Computed values

According to r2SCAN, ScTe (P6_3/mmc) has a stiffness matrix element C11 of 95.8 GPa, a stiffness matrix element C12 of 50.3 GPa, a stiffness matrix element C13 of 55.0 GPa, a stiffness matrix element C33 of 106 GPa and a stiffness matrix element C44 of 60.6 GPa.

At the HSE06 level, Rb2NiCl5 (I4mm) shows a calculated band gap E_g of 1.46 eV.

At the r2SCAN level, Y3Ag3Ga8 (Immm) shows an atomic volume of 18.8 Å^3/atom.

According to r2SCAN, ScFeAl (Imma) has an unscreened Drude plasma energy of 3.80 eV, a lowest bare plasma energy over all polarisations of 3.11 eV, a lowest plasmon excitation energy of 15.51 eV, a plasmonic FOM (−Re ε/Im ε) at 633 nm of 0.15, an opaque-surface solar absorptance α_sol of 42 % and a visible light transmittance of a 10 nm film of 29 %.